| compound | space group | method | result |
|---|---|---|---|
| orthorhombic SrLa2ThN4 | No. 42 | DFT-r2SCAN | m*h,b 0.58 mₑ; hole mass along the a-axis 0.97 mₑ; hole effective mass along the c axis 1.0 mₑ |
| Eu2PtSi3 | P6/mmm | DFT-r2SCAN | resistivity × MFP, worst axis 25.6 ×10⁻¹⁶ Ω m²; current spin polarisation P -11 % |
| hexagonal ZrRhIr | No. 194 | DFT-r2SCAN | calculated Eg^SOC 0.00 eV |
| hexagonal YScH2Br4 | No. 187 | r2SCAN+rVV10 shifted to the HSE06 gap | direct absorption onset at α = 1 μm⁻¹ 3.76 eV; calculated absorption edge offset above Eg 0.00 eV; direct absorption onset at α = 10 μm⁻¹ 3.78 eV; direct absorption coefficient at 589 nm 0.00 per μm; maximum theoretical PV efficiency for a 0.5-micrometer-thick absorber (direct absorption only) 0.4 % |
| triclinic Ti2Mo13 | No. 2 | DFT-r2SCAN | average Bader volume of Ti 9.9 Å³; average Bader volume of Mo 16.5 Å³ |
| orthorhombic La3Cu3Ga8 | No. 71 | DFT-r2SCAN | orbital-resolved DOS at EF for La 5d (eV⁻¹ per La atom) 0.35; orbital-resolved DOS at EF for La 4f (eV⁻¹ per La atom) 0.058; orbital-resolved DOS at EF for Cu 3d (eV⁻¹ per Cu atom) 0.074; orbital-resolved DOS at EF for Ga 4s (eV⁻¹ per Ga atom) 0.036; orbital-resolved DOS at EF for Ga 4p (eV⁻¹ per Ga atom) 0.13 |
| tetragonal Zr4NiCu | No. 97 | DFT-r2SCAN | orbital-resolved DOS at EF for Zr 4d (eV⁻¹ per Zr atom) 1.04; orbital-resolved DOS at EF for Ni 3d (eV⁻¹ per Ni atom) 0.36; orbital-resolved DOS at EF for Cu 3d (eV⁻¹ per Cu atom) 0.11 |
| triclinic Cu2V6O15 | No. 2 | DFT-HSE06 | calculated Eg (one spin channel) 1.72 eV |
| Ca4As2S | I-42d | DFT-r2SCAN | mn* parallel to the (001) plane 3.2 mₑ; electron effective mass along c 0.73 mₑ |
| orthorhombic YCrSi2 | No. 63 | DFT-r2SCAN | resistivity × MFP, worst axis 77.3 ×10⁻¹⁶ Ω m² |
| monoclinic Bi3CuS5 | No. 12 | r2SCAN shifted to the HSE06 gap | refractive index at 589 nm at 28° to the c axis 4.10; real part of the refractive index at 589 nm with the electric field 32° off the a axis 4.59; b-axis refractive index at 589 nm 4.78 |
| cubic K2NaVCl6 | No. 225 | r2SCAN+U+rVV10 | electron effective mass m* 14.00 mₑ |